the reaction cyclo[CCCH2CH2CCHCHCH2]* + O* → cyclo[CCCH2CHCCHCHCH2]* + OH* on Rh(211) by rev-vdW-DF2 (remark: this method missed its lab check) => E_TS − E_IS, with the reactants adsorbed separately as the initial state 1.25 eV
CH2C(O)CHC(C)O + O → CHC(O)CHC(C)O + OH reaction with all species adsorbed on Mo(111) by r2SCAN+rVV10//rev-vdW-DF2 (remark: the same calculation in rev-vdW-DF2 missed its lab check) => E_TS − E_IS, with the reactants adsorbed separately as the initial state 1.45 eV
CH2C(C)C(CH3)CO + O → CHC(C)C(CH3)CO + OH reaction with all species adsorbed on Ru(10-15) by RPBE//rev-vdW-DF2 (remark: the barrier may be far too high, as the path may not begin at the reactant's lowest pose) => E_TS − E_IS, with the reactants adsorbed separately as the initial state 2.39 eV
the reaction MoOCl4* + H* → MoOCl3* + HCl* on Mo/N-terminated β-Mo2N(001) by r2SCAN+rVV10//rev-vdW-DF2 (remark: the same calculation in rev-vdW-DF2 missed its lab check; probably too high; only an estimate, as no saddle converged) => E_TS − E_IS, with the reactants adsorbed separately as the initial state 1.25 eV